Calculated properties

According to rev-vdW-DF2, ordered Rb₀.₇₅Na₀.₂₅I₂ (Cm) has a computed band gap of 1.36 eV.
According to DFT-HSE06, YLi₄Ag (F4̄3m) (remark: without LO-TO splitting) has a top optical phonon of 513 cm-1.